LiTi2O4 in I41/amd, No. 141, neutral Li vacancy defect, supercell of 28 atoms
functional: DFT-PBEsol
electronic DOS in a window of about ±0.4 eV centered on the Fermi energy: 0.287 states/eV per atom

AuCuSn2 in P-6m2, No. 187, neutral Au antisite on the Sn site (next to 3 Au and 3 Cu), supercell of 32 atoms
functional: DFT-PBE
electronic DOS in a window of about ±0.4 eV centered on the Fermi energy: 0.335 states/eV per atom

CuInAl in Amm2, No. 38, Hg-for-In substitution (next to 9 Al, 4 Cu and 2 In), doped with 25% mercury
functional: DFT (r2SCAN)
electronic DOS in a window of about ±0.4 eV centered on the Fermi energy: 0.336 states/eV per atom

MoSi3C4 in P3m1, No. 156
functional: DFT-PBE
electronic DOS in a window of about ±0.4 eV centered on the Fermi energy: 0.233 states/eV per atom

LaTi3Si4 in Pm, No. 6, Sb-for-Si substitution (site 3 of 4), doped with 6.25% antimony
functional: DFT (r2SCAN)
electronic DOS in a window of about ±0.4 eV centered on the Fermi energy: 0.569 states/eV per atom

Bi3Fe3S8 in R-3m, No. 166
functional: DFT-PBE
electronic DOS in a window of about ±0.4 eV centered on the Fermi energy: 0.702 states/eV per atom
spin polarisation near the Fermi level: -56.79 %
maximum site-projected spin moment: 3.536 Bohr magnetons

V2WTa3C6 in P-6, No. 174
functional: DFT-PBEsol
electronic DOS in a window of about ±0.4 eV centered on the Fermi energy: 0.498 states/eV per atom

BaGaSn4 in P3m1, No. 156
functional: rVV10
remark: doubtful
electronic DOS in a window of about ±0.4 eV centered on the Fermi energy: 0.472 states/eV per atom

palladium diarsenide in I4/mmm, No. 139, neutral As vacancy defect, supercell of 27 atoms
functional: PBE+D3(BJ)
electronic DOS in a window of about ±0.4 eV centered on the Fermi energy: 0.374 states/eV per atom

Hf3WAl2C2 in P3m1, No. 156, Si-for-C substitution (next to 3 Hf and 3 W), doped with 25% silicon
functional: DFT (r2SCAN)
electronic DOS in a window of about ±0.4 eV centered on the Fermi energy: 0.377 states/eV per atom

TiTaAl4 in Amm2, No. 38
functional: DFT-PBE
electronic DOS in a window of about ±0.4 eV centered on the Fermi energy: 0.438 states/eV per atom

Ag4CuAl5 in P-6m2, No. 187, Cd-for-Ag substitution (site 1 of 2), doped with 25% cadmium
functional: DFT-PBEsol
electronic DOS in a window of about ±0.4 eV centered on the Fermi energy: 0.295 states/eV per atom

SnGe6Si in P3m1, No. 156, Sb-for-Sn substitution, 1/4 substitution
functional: DFT-PBE
remark: doubtful
electronic DOS in a window of about ±0.4 eV centered on the Fermi energy: 0.134 states/eV per atom

rutile vanadium(IV) oxide, Cr-for-vanadium substitution, 1/8 substitution
functional: DFT-PBEsol
electronic DOS in a window of about ±0.4 eV centered on the Fermi energy: 0.503 states/eV per atom
spin polarisation near the Fermi level: 70.83 %
net spin magnetization integrated over the cell: 8.927 Bohr magnetons
maximum site-projected spin moment: 2.009 Bohr magnetons

MoVS4 in P-6m2, No. 187, neutral S vacancy defect (next to 3 V), supercell of 24 atoms
functional: PBE+D3(BJ)
electronic DOS in a window of about ±0.4 eV centered on the Fermi energy: 0.240 states/eV per atom
net spin magnetization integrated over the cell: 0.001 Bohr magnetons
maximum site-projected spin moment: 0.000 Bohr magnetons

Ta5NbC3 in Cm, No. 8
functional: DFT-PBEsol
electronic DOS in a window of about ±0.4 eV centered on the Fermi energy: 0.404 states/eV per atom

Ge2SiC in P-4m2, No. 115, neutral Ge vacancy defect, supercell of 32 atoms
functional: GFN1-xTB (tight binding)
electronic DOS in a window of about ±0.4 eV centered on the Fermi energy: 0.240 states/eV per atom

Fe2Ni in I4/mmm, No. 139, neutral N in an interstitial position, supercell of 27 atoms
functional: DFT (r2SCAN)
electronic DOS in a window of about ±0.4 eV centered on the Fermi energy: 0.638 states/eV per atom
spin polarisation near the Fermi level: -50.33 %
net spin magnetization integrated over the cell: 54.65 Bohr magnetons
maximum site-projected spin moment: 2.922 Bohr magnetons

SbGaSe2Te in R3m, No. 160
functional: PBE+D3(BJ)
electronic DOS in a window of about ±0.4 eV centered on the Fermi energy: 0.193 states/eV per atom

HfTiN2 in P4/mmm, No. 123, neutral Ti vacancy defect, supercell of 32 atoms
functional: DFT-PBEsol
electronic DOS in a window of about ±0.4 eV centered on the Fermi energy: 0.386 states/eV per atom

WNbO4 in P-421m, No. 113
functional: DFT (r2SCAN)
electronic DOS in a window of about ±0.4 eV centered on the Fermi energy: 0.348 states/eV per atom

Cd5Sn in R32, No. 155, neutral Cd vacancy defect (next to 9 Cd and 3 Sn), supercell of 24 atoms
functional: DFT (LDA)
remark: doubtful
electronic DOS in a window of about ±0.4 eV centered on the Fermi energy: 0.360 states/eV per atom

Ga2AlN2As in P3m1, Cd substituting for Al, 1 in 4
functional: DFT-PBEsol
electronic DOS in a window of about ±0.4 eV centered on the Fermi energy: 0.094 states/eV per atom

HfZrMo4 in F-43m, No. 216, Cr-for-Mo substitution, doped with 6.25% chromium
functional: PBEsol+SOC
electronic DOS in a window of about ±0.4 eV centered on the Fermi energy: 0.646 states/eV per atom